{"compound": "CsLi2(OH)3", "space_group": "P21/m", "method": "HSE06", "theoretical E_g^dir [eV]": 6.15}
{"compound": "In2MgSe4", "space_group": "Imma, orthorhombic", "method": "HSE06+D3", "theoretical E_g^dir [eV]": 1.16, "theoretical density [g/cm3]": 5.49, "energy relative to the most stable decomposition products [meV per atom]": -8}